Computed values

| Compound | Symmetry | System | Method | Remark | Result |
|---|---|---|---|---|---|
| cation-codoped polar orthorhombic Hf0.5Zr0.5O2 containing Ba (6.25% of cation sites) and Nb (12.5% of cation sites) | - | at zero stress, single quasirandom Hf13Zr13Nb4Ba2O64 supercell without domain walls, tensor axes: 1 long axis, 3 along P (P = 0 in fluorite) | r²SCAN | not checked against measurements | piezoelectric strain constant d33 -1.6 pm/V; piezoelectric strain constant d31 -9.0 pm/V; piezoelectric strain constant d32 -4.3 pm/V; piezoelectric strain constant d15 -6.3 pm/V; piezoelectric strain constant d24 7.3 pm/V; d33,f (clamped film, along c) -5.10 pm/V |
| C | Fd-3m | O on C's site next to O on C's site, charge +1, spin 1/2, about Cs symmetry, nucleus: C with 3 C at 1.47 to 1.49 Å, with the most spin | HSE | - | ¹³C Fermi contact term a 173 MHz; anisotropic ¹³C HFC A_aniso (A∥ = A_iso + 2A_aniso) 76.6 MHz; net spin within the atom's Voronoi cell 0.650 electrons; s-orbital spin population in the atom's PAW sphere 0.038 electrons; atomic p spin population ρp (PAW sphere) 0.419 electrons |
| ZrHfO4 | Pc, #7 | H_i-W_Hf, spin state with total moment 1 μB for defect charge 0 and 2 μB for defect charge -1, metastable form of the defect at charge -1 | HSE | - | ΔQ (0/-1) 4.65 amu^½ Å; maximum displacement of any atom between the q = 0 and q = -1 geometries 0.59 Å |
| amorphous ternary oxide containing indium and gallium in a mole ratio of 1 to 1 | - | Ga atom (with a share of the trapped electrons; neighbours O at 1.87, 1.89 and 1.89 Å; nearest metal Ga at 2.40 Å; 3.89 Å from the defect) at interstitial H (charge -1; as a hydroxyl; nearest metals Ga at 2.6 Å, In at 2.6 Å, In at 2.6 Å, Ga at 3.1 Å and In at 3.2 Å) | HSE06 ΔSCF on r2SCAN geometries | not checked against measurements; a learned potential made the glass; it may ionize in a larger cell; metals trap two of the electrons, and in HSE06 such forms are almost never as stable as charge +1; includes a lasting rearrangement of the glass; without the cell's charged background, about 0.2 eV higher per unit of positive charge | core-electron binding energy shift ΔCEBE of Ga 2p from the Ga mean in the defect-free film -1.05 eV |
| Al(C2H5)3 adsorbed on Al/Ir-terminated IrAl(110) precovered with 3.9 C2H5 per nm² | - | 1.02 nm² cell | optB88-vdW//rev-vdW-DF2 | the same calculation in rev-vdW-DF2 missed its lab check on clean surfaces; an adsorbed state may be short-lived; it may split as it lands | adsorption energy, with more negative values meaning stronger binding -1.17 eV |
| amorphous ternary oxide containing indium and gallium in a mole ratio of 3 to 1 | - | In atom (neighbours O at 2.07, 2.11, 2.12 and 2.14 Å; H at 1.88 Å; nearest metal Ga at 3.04 Å; 1.88 Å from the defect) at an O vacancy holding one H (charge +1; as H on metal; the missing O was bonded to 4 In; nearest metals In at 2.0 Å, In at 2.2 Å, In at 2.4 Å, In at 2.6 Å and In at 3.3 Å) | LAK ΔSCF on r2SCAN geometries | not checked against measurements; a learned potential made the glass; without the cell's charged background, about 0.2 eV higher per unit of positive charge | core-electron binding energy shift ΔCEBE of In 3d from the In mean in the defect-free film 0.07 eV |
| Al/Ta-codoped HfO2 in the antipolar Pbca phase, 6.25 cation% Al and 6.25 cation% Ta | - | epitaxial constraint: polar phase (001), biaxial strain +2%, orientation of lowest energy for this phase, 1 SQS, Hf28Al2Ta2O64 | r2SCAN+rVV10 | - | ECN of O 3.3; average bond distance of O to its bonded neighbors 2.123 Å |
| reaction 1/3 [CuCl]3(g) + 1/2 HCHO(g) → Cu(s) + 1/2 CO(g) + HCl(g) | - | - | CCSD(T) with measured sublimation enthalpies | - | ΔH_rxn(298 K) 0.09 eV |
| WO3 glass | - | reaction W-O + H2 → W-H + H-O of one molecule with one W-O bond, chosen W–O bond of 1.69 Å (attacked W: 5 O neighbours, leaving O: 1 W neighbours) | PBE0-D3(BJ) on r2SCAN+rVV10 geometries | not checked against measurements; a learned potential made the glass; its cells are open ones, with large voids; the search is unsure in glasses with a metal | relative energy ΔE of the reactant complex (free gas + empty glass = 0) -0.08 eV |
| OH-functionalized amorphous HfO2 (6.7 groups/nm²) | - | reaction O-H* + AlMe2Cl → O-AlMeCl* + CH4 (first ligand exchange), simulation box cross-sectional area: 1.19 nm2 | HSE06-D3(BJ)//r2SCAN+rVV10 | not checked against measurements; one patch of a glass that a learned potential made | E(separated products) − E(separated reactants) at the best site found -3.42 eV |
| Pt | Fm-3m, #225 | step along [010] on the (100) surface, vicinal model: unreconstructed (301), single-height steps, terrace width = 5.9 Å | LDA on rescaled PBEsol geometries | the same calculation in r2SCAN+rVV10 missed its lab check | step formation energy E_step per unit cell along the step 314 meV; ledge energy per unit length 80.4 meV/Å |
| polar orthorhombic ZrO2 whose cation sites are 6.25% La and 6.25% Sc, with 3.12% of the O sites vacant to compensate | - | zero external stress, one special quasi-random Zr28La2Sc2O62 cell, domain-wall-free switching with interchange of the spacer and polar layers | r2SCAN+rVV10 | this method missed its lab check; a more distorted form of the stress-free polar phase is lower; includes an atom's hop to another site; real films switch at far lower fields | intrinsic Ec from the steepest slope of the path (forward) 6.3 MV/cm; intrinsic coercive field from max. dE/dP along the path, backward switching 5.6 MV/cm |
| monoclinic P21/c HfO2 co-doped with La (3.12%) and P (3.12%) on the cation sublattice | - | fully relaxed Hf30LaPO64 supercell, one special quasi-random structure | r2SCAN+rVV10 | - | ECN of La 6.7; average bond distance of La to its bonded neighbors 2.352 Å; ECN of Hf 6.5; average bond distance of Hf to its bonded neighbors 2.119 Å; ECN of P 4.0; average bond distance of P to its bonded neighbors 1.555 Å |
| bare Ru(0001) | - | band of the symmetric Ru-N stretch of N bonded to two C and two Ru (mixed with the Ru-C stretch of CH2 bonded to N and Ru; one mode per cell) at the reacting site after the step NMe2* → MeN=CH2* + H* (earlier: NMe2 is adsorbed alone), 1.0 nm² cell | r2SCAN+rVV10 | not checked against measurements; the product may have lower forms | infrared intensity I⊥ (per cell, field perpendicular to the surface plane) 0.2 km/mol |
| bare β-Ga2O3(010) | - | surface Ga atom (bonded to 3 O, and to O of the adsorbate; level with the adsorbate-free surface's top heavy atom; one of 2 alike) beside reacted H2O2 (split into O2 (on Ga) and 2 × H (on O)), coverage 0.73 per nm² | PBEsol ΔSCF on r2SCAN+rVV10 geometries | its lab check passed, but had no case like this; the surface is metastable, as it has a lower form; other products may be lower | binding energy offset of the gallium 2p3/2 photoemission peak from the substrate's own peak 0.32 eV |
| gaseous TiCl(NMe2)2 | - | name: chlorobis(dimethylamido)titanium | binary-encounter-Bethe (BEB) theory on Hartree-Fock orbitals with an ωB97M-V threshold | not checked against measurements | electron-impact ionisation rate coefficient for Maxwellian electrons at kT = 2 eV 6.9e-16 m³/s |